{"compound": "reaction Ti(N(CH3)2)2(NH2)Cl* → Ti(N(CH3)2)2(HCl)(NH)* on N/Ti-terminated TiN(100)", "method": "RPBE//rev-vdW-DF2", "remark": "this method puts whole depositions too far uphill", "reaction energy (each species adsorbed separately) [eV]": 2.13}
{"compound": "reaction Ru(PhEt)(chd)* + O* → Ru(chd)* + cyclo[C(CH2CH3)CH(O)CHCHCHCH]* on Ru(10-15)", "system": "PhEt: ethylbenzene, chd: 1,3-cyclohexadiene", "method": "RPBE//rev-vdW-DF2", "remark": "this method puts whole depositions too far uphill; a bond is so stretched that an adsorbate may be little more than its pieces", "reaction energy (each species adsorbed separately) [eV]": 1.03}